At the HSE06+D3 level, AgPb$_{2}$Br$_{5}$ in #15 shows an enthalpy of formation of -0.84 eV atom⁻¹.

According to r2SCAN, BaIr$_{2}$BP in #123 has a net magnetic moment μ of 0.00 μ_B/atom.

According to r2SCAN+rVV10, Li4MnZr2Cl12 in Cmmm has a calculated density of 2.84 g/cc, a ΔE vs. competing phases of 7 meV/atom and an E$_{coh}$ per atom of 4.03 eV atom⁻¹.

At the r2SCAN+rVV10 level, ZrCuSi in #62 shows an α$_{sol}$ (flat surface) of 49 %, a plasmonic FOM (−Re ε/Im ε) at 633 nm of 0.00, an optical reflectivity at a wavelength of 633 nm of 49 %, a visible light transmittance of a film 10 nm thick of 24 %, a polarization contrast in reflectance at 633 nm of 6 points and an intermediate-to-maximum principal plasma frequency ratio of 0.76.

At the r2SCAN+D4 level, Li$_{3}$YBi$_{2}$Se$_{2}$S$_{4}$ in #12 shows a calculated Kane energy at the minimum direct band gap of 1.97 eV and a calculated optical absorption edge minus bandgap of 0.33 eV.

According to PBE, YScPt in #62 has a calculated density of 8.01 g/cc, a ΔE vs. competing phases of -35 meV/atom, an E$_{coh}$ per atom of 5.61 eV atom⁻¹ and a total density of states (TDOS) at E$_{F}$ of 1.02 per eV per atom.

According to r2SCAN, for the best-conducting or the mean polarisation, LiCaPb in P-6m2 (remark: above a zero of ε1 at 0.77 eV that is too damped to count) has a lowest plasmon energy ħω_p (highest-conductivity or averaged polarization) of 11.32 eV.

At the r2SCAN+rVV10 level, ScZrTe$_{4}$Br in #25 shows a mean atomic volume of 32.2 A^3/atom.

According to HSE06, NaBiO$_{2}$ in #15 has a calculated lowest direct bandgap of 1.88 eV.

At the vdW-DF3-opt2 level, RbIrP in #129 shows a calculated density of 6.09 g/cc, a ΔE vs. competing phases of 0 meV/atom and a total density of states (TDOS) at E$_{F}$ of 0.52 per eV per atom.

At the r2SCAN+rVV10 level, Lu$_{7}$Zr$_{3}$Sb$_{7}$ in #129 shows a net magnetic moment μ of 0.00 μ_B/atom.

According to HSE06+D3, (NO)(ClF2) in P21/m has a mean atomic volume of 16.3 A^3/atom.